Simulation summary

Ca$_2$TeO$_5$ (space group #15) was studied in r²SCAN, where its electron eff. mass (2° off the (100) normal) equals 0.47 m0, its electron effective mass m$_e$* along the b direction equals 0.53 m0 and its electron effective mass m$_e$* at 2° from c equals 0.55 m0. C12H8P8 (space group P-1) was studied in r2SCAN+rVV10, where its electron effective mass m$_e$* at 4° from c equals 0.69 m0, its electron eff. mass (5° off the (100) normal) equals 2.0 m0 and its electron effective mass at 4° from the b axis equals 13 m0. Within r²SCAN, CsRh$_2$F$_7$ (space group #15) is found to have an electron effective mass m$_e$* along the b direction of 2.0 m0, an electron effective mass m$_e$* at 9° from c of 4.9 m0 and an electron eff. mass (9° off the (100) normal) of 47 m0. Within r2SCAN+rVV10, PbGa$_2$Se$_2$S$_2$ (space group #66) is found to have a c-axis electron effective mass of 0.31 m0, an electron effective mass along the a axis of 0.38 m0 and an electron effective mass m$_e$* along the b direction of 0.72 m0. InGa$_2$Te$_3$ (space group #12) was studied in r2SCAN+rVV10, where its electron effective mass m$_e$* along the b direction equals 0.18 m0, its electron effective mass at 2° from the a axis equals 0.31 m0 and its conduction-band effective mass at 2° from the normal to the (001) plane equals 1.0 m0. Within r2SCAN+rVV10, PbRuCl6 (space group C2/m) is found to have an electron effective mass m$_e$* at 19° from c of 6.0 m0 and an electron effective mass m$_e$* along the b direction of 33 m0. Within r²SCAN, Sr$_2$NpVO$_6$ (space group #14) is found to have a conduction-band effective mass at 2° from the normal to the (001) plane of 2.8 m0, an electron effective mass m$_e$* along the b direction of 10 m0 and an electron effective mass at 2° from the a axis of 18 m0. MnV$_2$S$_4$ (space group #12) was studied in r²SCAN, where its electron effective mass m$_e$* at 7° from c equals 0.79 m0, its electron effective mass m$_e$* along the b direction equals 2.8 m0 and its electron eff. mass (7° off the (100) normal) equals 2.8 m0. C$_3$H$_6$N$_4$O$_5$ (space group #14) was studied in r2SCAN+rVV10, where its electron effective mass at 3° from the a axis equals 5.7 m0, its electron effective mass m$_e$* along the b direction equals 8.1 m0 and its conduction-band effective mass at 3° from the normal to the (001) plane equals 27 m0. Within r²SCAN, SrCaFe$_2$As$_2$F$_2$ (space group #99) is found to have an ab-plane effective electron mass of 1.6 m0 and a c-axis electron effective mass of 26 m0. Within r2SCAN+U, CuCrF5 (space group C2/c) is found to have an electron effective mass perpendicular to the bc plane of 1.8 m0, a c-axis electron effective mass of 3.8 m0 and an electron effective mass m$_e$* along the b direction of 4.1 m0. Within r²SCAN, CeIrH$_6$ (space group #166) is found to have an ab-plane effective electron mass of 18 m0 and a c-axis electron effective mass of 23 m0. Within r²SCAN, La$_3$AuO$_6$ (space group #10) is found to have an electron effective mass m$_e$* along the b direction of 0.73 m0, a m$_e$* at 21° from [10$\bar{1}$] of 1.7 m0 and a m$_e$* at 10° from [101] of 4.5 m0. Within r²SCAN, CaNb$_2$O$_3$(PO$_4$)$_2$ (space group #15) is found to have an electron effective mass m$_e$* at 2° from c of 0.67 m0, an electron eff. mass (2° off the (100) normal) of 30 m0 and an electron effective mass m$_e$* along the b direction of 31 m0. Rb$_6$Sn$_5$I$_6$F$_{10}$ (space group #12) was studied in r2SCAN+rVV10, where its electron effective mass m$_e$* along the b direction equals 0.093 m0 and its c-axis electron effective mass equals 14 m0. BaSr(SeO$_4$)$_2$ (space group #148) was studied in r²SCAN, where its ab-plane effective electron mass equals 0.55 m0 and its c-axis electron effective mass equals 0.60 m0.